## O at the coherent interface of Rh(111) with Ru(0001), one solute atom per 0.75 nm², matched at 1:1 surface cells, rotated by 0°, Ru strained by -0.6% and -0.6%
r2SCAN results
remark: not checked against measurements; an idealized interface, with no sites tried inside the Ru; the host has moments that may be an artifact; the conductor would break within itself first
free-surface segregation energy from an interstitial site in bulk Rh (negative if bound) (solute on the Ru fracture surface): -4.08 eV

## Cl adsorbed on clean Al(110), coverage 4.4 nm⁻², removal of one surface atom as AlCl(g), cell area 0.90 nm²
rev-vdW-DF2//r2SCAN+rVV10 results
remark: not checked against measurements; an upper bound
energy of removal at the most favourable site found, using surface ligands where any are needed: 2.00 eV

## the gas-phase dissociative electron attachment e⁻ + IrMeCl3 → IrCl3 + CH3⁻
PBE0-D3(BJ)//ωB97X-D3(BJ) results
remark: not checked against measurements
thermodynamic threshold energy at 0 K: 2.34 eV

## a free-standing (001) film of 12 cation layers cut from polar orthorhombic (Pca21) HfO2, polar axis c, with 2 H2O taken up on each face and 1 × (H⁺ taken off on the positive face and H⁺ added on the negative face) per 26 Å² cell
LDA on r2SCAN+rVV10 geometries results
remark: not checked against measurements; sensitive to the arrangement of H
vacuum level difference between the polar faces (positive minus negative): 1.11 eV